[HSE06] monoclinic HfO2 [P21/c], Sc on Hf's site next to Y on Hf's site, charge -1, spin 1/2, about C1 symmetry, nucleus: Sc with 7 O at 2.06 to 2.26 Å, part of the defect, 2.15 Å from the atom with the most spin (remark: transition-metal guests' couplings missed their lab check; this charge is never the stable one): A(⁴⁵Sc) principal value of smallest magnitude = -12.1 MHz, intermediate-magnitude principal value of the ⁴⁵Sc hyperfine tensor = -13.1 MHz, scandium-45 principal hyperfine parameter of greatest magnitude = -13.6 MHz, core contribution to the ⁴⁵Sc Fermi contact term = 1.54 MHz
[HSE06] w-AlN, defect pair of a substitutional scandium impurity at the aluminum site and a nitrogen vacancy, charge -1, spin 1, about Cs symmetry, nucleus: Sc with 3 N at 2.11 to 2.16 Å, part of the defect and with the most spin (remark: transition-metal guests' couplings missed their lab check; the orbital term is left out, and may be large): A(⁴⁵Sc) principal value of smallest magnitude = 0.62 MHz, intermediate-magnitude principal value of the ⁴⁵Sc hyperfine tensor = 9.05 MHz, scandium-45 principal hyperfine parameter of greatest magnitude = 21.5 MHz, core contribution to the ⁴⁵Sc Fermi contact term = -38.9 MHz